Simulation summary

GGA-PBEsol predicts that Gd2MnCo2 [Immm] (remark: not the ground state) has a B_0 of 95 GPa.